{"formula": "double perovskite Cs2NaInCl6", "xc": "r2SCAN meta-GGA", "density [g/cm³]": 3.46, "energy above competing phases [meV/atom]": -18, "cohesive energy [eV/atom]": 3.24}
{"formula": "NaBiO3", "sg": "R3c", "xc": "r2SCAN meta-GGA", "energy of formation [eV/atom]": -1.2}
{"formula": "MgScAlO4", "sg": "R3m", "xc": "r2SCAN meta-GGA", "density [g/cm³]": 3.52}
{"formula": "Ba2CuZn2Sb3", "sg": "P63/mmc", "xc": "HSE06 hybrid DFT", "energy of formation [eV/atom]": -0.7}
{"formula": "CaMgIrH5", "sg": "P4/nmm", "xc": "r2SCAN meta-GGA", "density [g/cm³]": 5.25, "energy above competing phases [meV/atom]": 13, "cohesive energy [eV/atom]": 3.39}
{"formula": "Cs2PtAs2", "sg": "Cmcm", "xc": "r2SCAN meta-GGA", "density [g/cm³]": 5.89, "energy above competing phases [meV/atom]": -25, "cohesive energy [eV/atom]": 3.21}
{"formula": "Na2HgO2", "sg": "Fddd", "xc": "r²SCANh", "computed least direct gap [eV]": 3.84, "density [g/cm³]": 5.84, "energy above competing phases [meV/atom]": 57}
{"formula": "KAuTe2", "sg": "P4/mbm", "xc": "r2SCAN meta-GGA", "electronic permittivity by r2SCAN": 9.52}
{"formula": "Li8Sr2Ga9", "sg": "R-3m", "xc": "r2SCAN meta-GGA", "net moment [μB/atom]": 0.0}
{"formula": "Na2FeTeO6", "sg": "C2", "xc": "r²SCAN+U", "volume [Å³/atom]": 12}
{"formula": "NbI4", "sg": "Cmc21", "xc": "r²SCAN+rVV10", "spin polarisation of a current along its best direction [%]": 0.0, "largest altermagnetic splitting [eV]": 0.00, "mean altermagnetic splitting [eV]": 0.000}
{"formula": "Nd2Ru3Si3", "sg": "P4/nmm", "xc": "r2SCAN meta-GGA", "density [g/cm³]": 7.59, "energy above competing phases [meV/atom]": 1, "states at Fermi level [per eV per atom]": 0.56}
{"formula": "LaCe3O4Cl4", "sg": "P4mm", "xc": "r²SCAN+D3", "energy of formation [eV/atom]": -3.5}
{"formula": "Rb4LiAlO4", "sg": "I222", "xc": "r2SCAN meta-GGA", "density [g/cm³]": 4.04, "energy above competing phases [meV/atom]": 12, "cohesive energy [eV/atom]": 3.88}
{"formula": "UWC2", "sg": "Pnma", "xc": "r2SCAN meta-GGA", "largest atomic moment [μB]": 1.01, "magnetisation [T]": 0.00, "size of the spin polarisation at Fermi level [%]": 0.0, "lead of parallel spins over the best other order [meV per magnetic atom]": -7}
{"formula": "He2MoS2", "sg": "P3m1", "xc": "r²SCAN+rVV10", "volume [Å³/atom]": 20}